First-principles data

- product complex of the gas-phase reaction Mo(N(CH3)2)4 + HOSiH2OSiH2OH → Mo(OSiH2OSiH2OH)(N(CH3)2)3 + HN(CH3)2, singlet; second reactant: a molecular model of a pair of neighbouring silanols; surface modeled: silica: ωB97X-D3(BJ) r(Mo–N) of the scissile bond 2.48 angstrom, molybdenum-nitrogen bond order from Mayer analysis for the bond that the reaction breaks 0.25, r(H–O) of the scissile bond 2.54 angstrom, hydrogen-oxygen bond order from Mayer analysis for the bond that the reaction breaks 0.00, molybdenum–oxygen distance for the bond that the reaction forms 1.94 angstrom, Mayer bond order of the Mo–O bond formed in the reaction 0.69
- gaseous Mo(NtBu)2(OtBu)2: PBE0-D3(BJ) d_Mo-N (central atom-ligand bond) 1.730 angstrom, d_Mo-O (central atom-ligand bond) 1.883 angstrom, IAO net atomic charge on the central molybdenum atom 1.54 e, central-atom Mo charge from Bader charge analysis 2.46 e